Calculated properties

Formula, Symmetry, Case, Functional, Remark, Result
WTi₂TaC₄, R3m, -, r²SCAN, -, density of states within about 0.2 eV of the Fermi level 0.321 states/eV per atom
ordered Ge₀.₂₅Si₀.₇₅, I4̄2d, [100] axis strained uniaxially by +3%, GFN1-xTB (tight binding), -, volume 22.8 Å³/atom
InAuO₂, P6₃/mmc, -, MACE-MPA-0 (machine-learned potential), -, formation energy -1.11 eV/atom
Hf2PdPt3Au2, C222, -, GGA-PBEsol, -, formation energy -0.87 eV/atom
Zn₂HfO₄, Fd3̄m, -, r²SCAN, -, formation energy -2.39 eV/atom
RbAgS, P6₃/mmc, -, r²SCAN, -, volume 27.0 Å³/atom
SrAg2SiSSe3, P1, -, MACE-MPA-0 (machine-learned potential), without LO-TO splitting, highest zone-center phonon 445 cm-1
Ti₂NbPt, Fm3̄m, -, r²SCAN, -, electron-phonon coupling constant λ 0.598; electrons' mean free path at 300 K 3.013 nm
Lu3GaC, Pm-3m, -, PET-OMat-S (machine-learned potential), -, lowest optical phonon at the zone centre (negative if imaginary) 72.97 cm⁻¹
Ba₂Al₂O₅, I4̄2m, -, r²SCAN, doubtful: two programs disagree under PBEsol, hole mass (harmonic mean over directions) 2.918 m_e
Li3TlI4, Cmmm, -, r²SCAN, -, hole mass (harmonic mean over directions) 0.799 m_e; highest zone-centre vibration of the computed cell 236.9 cm⁻¹
Ta₂Mo₃C₂N₃, P6̄m2, -, r2SCAN+D3(BJ), -, volume 10.4 Å³/atom